Mg2HgZnSe4 (#8) by PBE0@PBE -> computed band gap 2.6 eV
TiTaAl6 (Cmmm) by DFT-PBEsol -> formation energy -0.4 eV/atom